First-principles data

## Ra₂ZnTeO₆ [P-3m1]
DFT-r2SCAN results
electronic permittivity by r2SCAN: 4.14

## ZnSF₂ [R3]
DFT-HSE06 results
calculated band gap: 3.90 eV

## orthorhombic bismuth trifluoride
DFT-HSE06 results
calculated least direct gap: 6.29 eV

## Rb₂Si₄O₉ [P6₃/m]
G0W0@r²SCAN, before the exciton results
calculated band gap by G0W0, before the exciton: 8.27 eV